gaseous NbF2Cl3⁻, doublet, anion of: trichlorodifluoroniobium
functional: ωB97X-D3(BJ)
zero-point energy: 0.211 eV
lowest harmonic wavenumber: 82 cm-1
highest harmonic wavenumber: 651 cm-1

gaseous TiF⁺, triplet, cation of: titanium monofluoride
functional: ωB97X-D3(BJ)
zero-point energy: 0.047 eV
harmonic wavenumber: 764 cm-1

gaseous SbCl2(NHMe), name: dichloro(methylamido)antimony
functional: ωB97X-D3(BJ)
zero-point energy: 1.549 eV

gaseous Ru(C6H6)2⁻, doublet, rearranged, anion of: bis(benzene)ruthenium
functional: ωB97X-D3(BJ)
remark: the ion is at best metastable
zero-point energy: 5.421 eV

gaseous GeH3(NEtMe)⁺, doublet, cation of: (ethylmethylamino)germane
functional: ωB97X-D3(BJ)
zero-point energy: 3.653 eV

gaseous MgCp2⁺, doublet, cation of: bis(cyclopentadienyl)magnesium
functional: ωB97X-D3(BJ)
zero-point energy: 4.516 eV

gaseous Rh(OAc)3, name: tris(acetato)rhodium
functional: ωB97X-D3(BJ)
zero-point energy: 4.292 eV

gaseous GaMe2(CH2Ph), name: (benzyl)dimethylgallium
functional: ωB97X-D3(BJ)
zero-point energy: 5.192 eV

gaseous LaCl2(OiPr)⁺, doublet, cation of: dichloro(isopropoxo)lanthanum
functional: ωB97X-D3(BJ)
zero-point energy: 2.665 eV

gaseous Se(SiH3)⁺, triplet, cation of: (silyl)selenium
functional: ωB97X-D3(BJ)
zero-point energy: 0.676 eV
lowest harmonic wavenumber: 313 cm-1
highest harmonic wavenumber: 2325 cm-1

gaseous TaHCl3, name: trichlorohydridotantalum
functional: ωB97X-D3(BJ)
zero-point energy: 0.273 eV
lowest harmonic wavenumber: 85 cm-1
highest harmonic wavenumber: 1968 cm-1

gaseous Al(OH2)⁻, singlet, rearranged, anion of: aquaaluminium
functional: ωB97X-D3(BJ)
zero-point energy: 0.491 eV